DFT results

formula & functional & remark & zero-frequency dielectric constant \\
\hline
amorphous Se76Sb13Si11 & DFT (r2SCAN) & a learned potential made the glass & 13.7 \\
amorphous HfO2-Y2O3-Lu2O3-Al2O3 (molar ratio 68.4:19.1:6.6:5.9) & DFT (r2SCAN) & a learned potential made the glass & 18.2 \\
amorphous Ga0.89In0.11O1.5 & DFT (r2SCAN) & a learned potential made the glass & 11.6 \\
amorphous Zr39Ti29Si17Y15 oxide & DFT (r2SCAN) & a learned potential made the glass & 17.9 \\
amorphous SnO2-Ga2O3-ZnO (molar ratio 49.4:23.5:27.2) & DFT (r2SCAN) & a learned potential made the glass & 13.0 \\
amorphous Ge59Si41 oxide & DFT (r2SCAN) & a learned potential made the glass & 4.76 \\
amorphous S59Se29Si12 & DFT (r2SCAN) & a learned potential made the glass & 5.17 \\
amorphous La2O3-Y2O3-Ta2O5 (molar ratio 40:39:21) & DFT (r2SCAN) & a learned potential made the glass & 22.3 \\
amorphous Ta2O5-Al2O3-ZrO2 (molar ratio 58.6:13.8:27.6) & DFT (r2SCAN) & a learned potential made the glass & 17.6 \\
amorphous In39Ga29Zn19W13 oxide & DFT (r2SCAN) & a learned potential made the glass & 14.8 \\
amorphous Si38N36H26 at 2.553 g/cm³ & DFT (r2SCAN) & a learned potential made the glass & 7.91 \\
amorphous HfO2-SiO2-Y2O3 (molar ratio 64.8:25.3:9.9) & DFT (r2SCAN) & a learned potential made the glass & 14.0 \\
amorphous Al2O3-Y2O3-SiO2 (molar ratio 56.1:30.8:13.1) & DFT (r2SCAN) & a learned potential made the glass & 11.1 \\
amorphous In2O3-Al2O3-Ga2O3-SnO2 (molar ratio 57.9:15:14:13.1) & DFT (r2SCAN) & a learned potential made the glass & 13.8 \\
amorphous Hf0.94Al0.06O1.29N0.45 & DFT (r2SCAN) & a learned potential made the glass & 21.0 \\
amorphous B45Al32P23 oxide & DFT (r2SCAN) & a learned potential made the glass & 4.69 \\
amorphous Si0.94Ca0.06O0.74N0.8 & DFT (r2SCAN) & a learned potential made the glass & 6.93 \\
amorphous HfO2-Al2O3-ZrO2 (molar ratio 52.8:22.7:24.5) & DFT (r2SCAN) & a learned potential made the glass & 17.0 \\
amorphous Ta82Te18 oxide & DFT (r2SCAN) & a learned potential made the glass & 21.2 \\
amorphous Al2O3-HfO2-TiO2 (molar ratio 24.2:41:34.8) & DFT (r2SCAN) & a learned potential made the glass & 16.8 \\
amorphous Zn50Hf28In22 oxide & DFT (r2SCAN) & a learned potential made the glass & 15.8 \\
amorphous SnO2-MgO-ZnO (molar ratio 58:30:12) & DFT (r2SCAN) & a learned potential made the glass & 13.6 \\
amorphous Al2O3-BaO (molar ratio 77:23) & DFT (r2SCAN) & a learned potential made the glass & 9.66 \\
amorphous Nb2O5-BaO (molar ratio 55:45) & DFT (r2SCAN) & a learned potential made the glass & 19.0 \\